{"compound": "4H-carborundum", "space_group": "P6_3mc", "system": "Si vacancy complexed with P incorporated on the Si sublattice, 4H polytype, charge -2, spin 1/2, on the hexagonal site of Si and the quasi-cubic site of Si, about C1 symmetry, nucleus: C with 4 Si at 1.88 to 1.90 Å, 2.92 Å from the atom with the most spin", "method": "DFT-HSE06", "isotropic HFCC for ¹³C [MHz]": 16.4, "b(¹³C) (where A∥ = a + 2b) [MHz]": 5.59, "spin density integrated over the atom's Voronoi cell [electrons]": 0.048, "site-projected net spin of s character (PAW sphere) [electrons]": 0.003, "integrated p spin density inside the atomic PAW sphere [electrons]": 0.029}